{"compound": "β-Al0.25In0.5Ga1.25O3/β-Al0.75Ga1.25O3 on β-Ga2O3(010)", "method": "a dielectric-dependent hybrid with spin–orbit coupling", "band offset CBM(β-Al0.75Ga1.25O3) − CBM(β-Al0.25In0.5Ga1.25O3) [eV]": 1.10, "calculated energy gap of β-Al0.25In0.5Ga1.25O3 [eV]": 4.58, "calculated energy gap of β-Al0.75Ga1.25O3 [eV]": 5.78}
{"compound": "tetragonal IrO2(100) contact on rhombohedral BaTiO3(11-20), coincidence cell 2", "method": "r2SCAN+rVV10 with HSE06 band edges", "remark": "this method failed a lab check: a barrier's change between two metals on one substrate", "Schottky barrier Φ_n [eV]": 1.23, "Schottky barrier Φ_p [eV]": 2.44}
{"compound": "Im-3m Na(100) on Fm-3m Th(111)", "method": "r2SCAN+rVV10", "separation work [J m⁻²]": 0.728, "shortest nearest-neighbor distance across the interface [Å]": 3.63, "junction contact potential [eV]": -0.895}
{"compound": "cubic Y2C3(100)/cubic LaZn(100) junction", "method": "r2SCAN+rVV10", "separation work [J m⁻²]": 2.16, "shortest nearest-neighbor distance across the interface [Å]": 2.50, "junction contact potential [eV]": 0.741}
{"compound": "SiGe (Ge fraction 0.59375)/Si heterojunction grown on Si(110)", "method": "HSE06 with spin–orbit coupling", "band offset CBM(Si) − CBM(Si0.40625Ge0.59375) [eV]": -0.136, "band offset VBM(Si0.40625Ge0.59375) − VBM(Si) [eV]": 0.643, "calculated energy gap of Si0.40625Ge0.59375 [eV]": 0.616, "calculated energy gap of Si [eV]": 1.12}
{"compound": "P21/c Ba3As14(011) on P63mc CdSe(10-10)", "method": "r2SCAN+rVV10", "separation work [J m⁻²]": 0.321, "shortest nearest-neighbor distance across the interface [Å]": 2.59, "interface dipole [eV]": -0.309}
{"compound": "interface between Sn(100) and olivine-type BeAl2O4(100)", "method": "r2SCAN+rVV10", "interfacial spacing d [Å]": 2.22}
{"compound": "cubic BaZrO3(110)/tetragonal InGaAs2(100) [zincblende (110)] junction", "method": "r2SCAN+rVV10", "separation work [J m⁻²]": 1.24, "shortest nearest-neighbor distance across the interface [Å]": 1.93, "interface dipole [eV]": -1.47}